DFT results

| Crystal | Case | Method | Remark | Shortest bond length Sn-N [Å] | Longest bond length Sn-N [Å] | Height above the adsorbate-free surface's top heavy atom [Å] |
|---|---|---|---|---|---|---|
| bare Ge(100) slab with p(2×2) dimer buckling | Sn atom (bonded to 4 N) of intact adsorbed Sn(NMe2)4, adsorption density 0.78 nm⁻² | r²SCAN+rVV10 | at best metastable, as a reacted form is lower | 2.03 | 2.23 | 2.0 |